DFT results

crystal & case & method & remark & result \\
\hline
dried amorphous SiO2, with strained, exposed Si and 1.4 free OH per nm² & C atom (in C3H8N; bonded to 2 H, N and C; one of 2 alike) of reacted Hf(NEtMe)4 (split into C6H16HfN2 (on O and Si) and 2 × C3H8N (on Si)), coverage 0.69 per nm² & PBEsol ΔSCF on r²SCAN+rVV10 geometries & not checked against measurements; one small patch, and a learned potential made the glass; the surface is metastable, as it has a lower form; other products may be lower & XPS chemical shift of C 1s vs. C bonded to 2 H, N and C in Hf(NEtMe)4(g) 0.27 eV \\
(0001) surface of α-Al$_2$O$_3$, hydroxylated with 15.3 bridging OH per nm² & reaction O-GaMe2* + H2O → O-GaMe(OH)* + CH4 (co-reactant's ligand exchange; following O-H* + GaMe3 → O-GaMe2* + CH4; the grafted Ga is bonded to one O and one OH of the surface), computational cell spanning 1.37 nm^2 & transition-state theory on r²SCAN+rVV10 & this method missed its lab check on barriers & log10(r/s⁻¹) per free site from the gas at 1 Torr and 100 °C -2.3; log10(r/s⁻¹) per free site from the gas at 1 Torr and 200 °C -1.3; log10(r/s⁻¹) per free site from the gas at 1 Torr and 300 °C -0.7; log10(r/s⁻¹) per free site from the gas at 1 Torr and 400 °C -0.2; log10(k$_f$/s⁻¹) at 100 °C starting from the adsorbed pre-reaction complex -0.9; log10(k$_f$/s⁻¹) at 200 °C starting from the adsorbed pre-reaction complex 2.1 \\
amorphous oxide with a metal composition of In:Ga:Zn = 1:1:2 & Zn atom (bonded to 4 O; 3.67 Å from the defect) at an O vacancy (charge +2; the missing O was bonded to 1 Ga and 3 Zn; nearest metals Zn at 1.7 Å, Zn at 2.4 Å, Ga at 2.4 Å, Zn at 3.0 Å and Ga at 3.3 Å) & DFT-r2SCAN & not checked against measurements; a learned potential made the glass; includes a lasting rearrangement of the glass; without the cell's charged background, about 0.2 eV higher per unit of positive charge; with the core hole its sign may differ & initial-state Zn 1s core-level binding energy shift relative to the Zn average in the defect-free film -0.27 eV; initial-state Zn 1s core-level binding energy shift relative to the same atom in the defect-free structure 0.07 eV \\
gas-phase abstraction Ti(CH3CH(CH3)O)4 + CH3 → Ti(CH3CH(CH3)O)3(CH3C(CH3)O) + CH4 & - & transition-state theory with Eckart tunneling on ωB97M-V//ωB97X-D3(BJ) & not checked against measurements & log10 of the per-collision reaction probability at 100 °C in the high-pressure limit -7.2; log10 of the per-collision reaction probability at 200 °C in the high-pressure limit -6.6; log10 of the per-collision reaction probability at 300 °C in the high-pressure limit -6.0; log10 of the per-collision reaction probability at 400 °C in the high-pressure limit -5.6 \\
CH$_3$CH$_2$O on the Ru(0001) surface at a cod precoverage of 1.3 molecules nm⁻² & 1.59 nm² cell, cod: 1,5-cyclooctadiene & optB88-vdW//rev-vdW-DF2 & the same calculation in rev-vdW-DF2 missed its lab check on clean surfaces & formation energy relative to CH$_4$(g), H$_2$O(g) and H$_2$(g) 0.76 eV \\
hydrogen interstitial in low-density a-InGaZnO$_4$ with a density of 5.53 g cm⁻³ & per-site values, averaged & r²SCAN + transition-state theory & a learned potential made the glass; not checked against measurements & lg(k/s⁻¹) of the lowest-barrier H⁺ hop to a different O at 100 °C, charge state +1 4.6; lg(k/s⁻¹) of the lowest-barrier H⁺ hop to a different O at 250 °C, charge state +1 6.9 \\
wurtzite GaN & iron in an interstitial position, M$_{tot}$ = 5 μ_B at q = +3, M$_{tot}$ = 4 μ_B at q = +2 & DD-r²SCAN & such barriers missed their lab check, and real ones can be far lower & classical h⁺ capture barrier (CCD curve crossing, q$_{initial}$ = +2) 0.01 eV; E$_b$ (Marcus), hole capture, q = +2 0.00 eV \\
reaction of H$_3$PO$_4$ with Sn(OH)$_3$(OSnF$_2$(OH)) in water to give SnF$_2$(OH)(OP(O)(OH)$_2$) and Sn(OH)$_4$ & pure water as a continuum only, non-dissociated solutes at 1 mol/L & r²SCAN-D4/SMD//B3LYP-D4 & checked against only a few measurements & free-energy change ΔG from reactants to products at 25 °C -5.0 kJ/mol \\